crystal & symmetry & method & result \\
\hline
NiAu5Ga4 & C2/m & r²SCAN & mean Bader charge on nickel atoms -0.38 e; mean Bader charge on gold atoms -0.42 e; mean Bader charge on gallium atoms 0.62 e \\
BaNa$_2$PbSb$_2$ & Pmc2$_1$, no. 26 & r2SCAN+rVV10 & mean Bader charge on sodium atoms 0.81 e; mean Bader charge on barium atoms 1.28 e; mean Bader charge on lead atoms -0.03 e; mean Bader charge on antimony atoms -1.43 e \\
Mg$_2$Mn$_3$O$_7$ & P$\bar{1}$, no. 2 & r2SCAN+U & mean Bader charge on magnesium atoms 1.76 e; mean Bader charge on manganese atoms 1.87 e; mean Bader charge on oxygen atoms -1.30 e \\
Cu$_3$Sb$_2$ & Ibam, no. 72 & r²SCAN & mean Bader charge on copper atoms -0.02 e; mean Bader charge on antimony atoms 0.03 e \\